Calculated properties

According to PBE0-D3(BJ)/SMD//B3LYP-D4, the aqueous cleavage of the Si-N bond of Si(SiH3)(NH2)2-NHSiH3 (a cluster model of silicon-rich nitride) by HF (3 further explicit waters, etchant at 1 mol/L, associative path) (remark: this method missed its lab check) has a G(reactant complex) − G(separated reactants) at 25 °C of 1.2 kJ mol⁻¹, a free-energy difference at 25 °C (first intermediate, an adduct, minus separated reactants) of -42.9 kJ mol⁻¹, a second-intermediate free energy referenced to the free reactants (adduct, 25 °C) of -3.0 kJ mol⁻¹, a Gibbs free energy of TS3 (Si-O bond formation) relative to the separated reactants at 25 °C of 29.3 kJ mol⁻¹, a Gibbs free energy of the third intermediate (adduct) relative to the separated reactants at 25 °C of -40.2 kJ mol⁻¹ and a free energy ΔG of the fourth reaction intermediate referenced to infinitely separated reactants (adduct, 25 °C) of -11.6 kJ mol⁻¹. At the optB88-vdW//rev-vdW-DF2 level, the reaction of Sc(CH₃CH(CH₂)CH₃)I2* with H* to form ScI₂* and CH₃CH(CH₃)CH₃* on Al/Sc-terminated Al₃Sc(111) (remark: the same calculation in rev-vdW-DF2 missed its lab check; the saddle is only one stage's, and another may be higher; DFT didn't follow the whole path) shows an activation energy relative to the separately adsorbed reactants of 0.83 eV. According to harmonic transition-state theory on r2SCAN+rVV10//rev-vdW-DF2, the CH₂CN + O → CHCN + OH reaction with all species adsorbed on Ni(111) (remark: the same calculation in rev-vdW-DF2 missed its lab check on barriers) has a log10 of the site-normalized forward rate constant in s⁻¹ at unit coverages, 200 °C of 1.4, a log10 of the site-normalized forward rate constant in s⁻¹ at unit coverages, 300 °C of 3.4, a log10 of the site-normalized forward rate constant in s⁻¹ at unit coverages, 400 °C of 4.8 and a log10 kb (s⁻¹ per site, unit coverages) at 300 °C of 5.0. According to ωB97M-V/SMD//B3LYP-D4 with 12 explicit outer waters, aqueous [Ga(C4H4O6)(H2O)4]⁺ (octahedral, singlet, ligand bound by 1 alcohol O and 1 carboxyl O, protonated at alcohol O and carboxyl O; ligand, in any protonation state: L-tartrate) has a total IAO charge on the outer water molecules of 0.45 e. At the LDA level, ZrO₂ (polar orthorhombic, No. 29) doped with La and Nb on 6.25% and 6.25% of the cation sites respectively ((001) thin film under -2% epitaxial strain, equal biaxial, one Zr₂₈La₂Nb₂O₆₄ SQS supercell, single-domain, Cartesian 1 along the longest lattice vector of the polar cell, 3 along +P with fluorite as the zero of polarization) (remark: not checked against measurements) shows an elastic constant C11 of 426 GPa, an elastic constant C22 of 393 GPa, an elastic constant C33 of 395 GPa, an elastic constant C23 of 158 GPa, an elastic constant C13 of 155 GPa and an elastic constant C12 of 201 GPa. According to harmonic transition-state theory on r2SCAN+rVV10//rev-vdW-DF2, CH₃OH* → CH₂OH* + H* on the Ni/Si-terminated NiSi(010) surface (lattice parameters b < a < c) (remark: the same calculation in rev-vdW-DF2 missed its lab check on barriers) has a log₁₀ of the forward rate constant kf (s⁻¹) at 200 °C of -0.9, a log₁₀ of the forward rate constant kf (s⁻¹) at 300 °C of 1.3, a log₁₀ of the forward rate constant kf (s⁻¹) at 400 °C of 2.9, a log10 kb (s⁻¹ per site, unit coverages) at 300 °C of -3.5 and a log₁₀ of the surface reaction probability per collision from the gas phase at 300 °C of -6.0. At the RPBE//r2SCAN+rVV10 level, the removal of one surface atom as HfCl4(g) on OH-terminated a-HfO₂ (6.7 OH/nm² before exposure) after taking up 6.7 HCl/nm² (1.20 nm² surface cell) (remark: not checked against measurements; a rebuilt layer, which a real surface needn't reach; an upper bound; one patch of a glass that a learned potential made) shows a ΔE_removal at the most favorable site found, with any ligands drawn from the surface of 0.67 eV. At the LAK on r2SCAN geometries level, an O atom (bonded to 1 In and 2 Ga; 3.08 Å from the defect) at an O vacancy holding two H (charge +2; as one H on metal and a hydroxyl; the missing O was bonded to 1 Ga and 2 Zn; nearest metals Ga at 2.1 Å, Zn at 2.2 Å, Zn at 2.5 Å, Zn at 3.3 Å and Ga at 3.9 Å) in amorphous InGaZnO4 of low density (5.53 g/cm³) (remark: such values missed their lab check; a learned potential made the glass) shows a ¹⁷O quadrupolar coupling constant C_Q of 5.12 MHz. At the r2SCAN level, an isolated 2.23 nm thick (110) slab of NiAl (nickel monoaluminide) [Pm-3m] (11 atomic layers thick, [001] transport direction, T = 300 K) (remark: not checked against measurements) shows a ballistic conductance divided by width (Gb/W) of 27.6 G₀/nm, a ballistic electrical conductance divided by cross-section area of 0.962 ×10¹⁵ S/m², a ballistic conductance per unit area relative to bulk of 0.974 and a fraction of bulk conductivity at the same constant scattering time of 0.833. At the ωB97M(2)//PBE0-D3(BJ) level, the gas-phase reaction cyclo[CH(SiH3)CHCHCHCH] → CpH + SiH2 (remark: not checked against measurements) shows a reaction enthalpy at 298 K of 245.1 kJ mol⁻¹. At the harmonic transition-state theory on r2SCAN+rVV10//rev-vdW-DF2 level, the Ir(111) surface step NH₃(a) → NH₂(a) + H(a) (1.9 MeCp/nm² preadsorbed) (surface cell area 1.61 nm²) (remark: the same calculation in rev-vdW-DF2 missed its lab check on clean surfaces' barriers; any barrier to entering the layer is left out) shows a log10 of the probability of reaction per impinging gas molecule at 300 °C, provided the layer does not block it of -3.3. According to ωB97X-D3(BJ), gaseous MoCpCl2⁺ (triplet, cation of: dichloro(cyclopentadienyl)molybdenum) has a Mo Hirshfeld charge of 0.71 e, a Hirshfeld fragment charge of Cp of 0.45 e, a Hirshfeld charge per Cl atom of -0.08 e, a Hirshfeld spin population on the Mo atom of 1.69, a Hirshfeld spin density on the cyclopentadienyl ligand of 0.09 and an unpaired spin population on each chlorine from Hirshfeld analysis of 0.11.